Calculated properties

compound	space group	case	functional	result
In3GaP4(010)	Cm	10.2 Å film	MACE-MPA-0 (machine-learned potential)	E_surf 0.58 J/m^2
zinc-blende AlP	F-43m	(110) surface, 5.8 Å film	DFT (LDA)	valence band maximum below the vacuum level 5.73 eV